DFT results

| Crystal | Space group | Method | G-modulus [GPa] | Young's modulus [GPa] | Poisson coefficient | Density [g/cc] | B [GPa] | Elastic anisotropy index Aᵁ |
|---|---|---|---|---|---|---|---|---|
| orthorhombic Y$_{2}$Zn$_{2}$Sn | No. 65 | r2SCAN | 39.6 | 100 | 0.26 | 6.35 | 69.2 | 0.51 |